| Compound | Space group | System | Functional | Result |
|---|---|---|---|---|
| ScZr2Sn | Cmcm, no. 63 | - | r2SCAN meta-GGA | shear modulus G 44 GPa; tensile modulus 114 GPa |
| MgHg2Se3 | Imm2, no. 44 | neutral vacancy on the mercury sublattice | r2SCAN+rVV10 | net magnetic moment of the vacancy supercell relative to the pristine supercell 0.00 Bohr magnetons |
| Hf3CoGe3(113) surface | C2/m, no. 12 | spin-restricted | r2SCAN meta-GGA | γ_surf 1.69 J/m² |
| B4C | Cm | V on B's site | r2SCAN, against HSE06's band edges | donor energy level below the bottom of the conduction band 1.96 eV; acceptor energy level EA measured from the top of the valence band 3.06 eV; deepest defect energy level (above the VBM or below the CBM, whichever is closer) 1.84 eV |
| LaNi2B2 | C2/c | - | r2SCAN meta-GGA | magnetic moment per atom 0.00 Bohr magnetons per atom |
| ScInTe3 | Cmc21, no. 36 | - | HSE06+D3 | computed direct band gap 1.14 eV; computed band gap including spin-orbit coupling 0.73 eV; density ρ 5.84 g/cm³; energy relative to competing phases 22 meV per atom |
| CdAu2SnSe3S | Cm, no. 8 | - | HSE06 hybrid DFT | computed bandgap 0.91 eV |
| Co7O2(AsO6)(AsO4) | Imma, no. 74 | - | r2SCAN+U | shear modulus G 63 GPa; tensile modulus 167 GPa |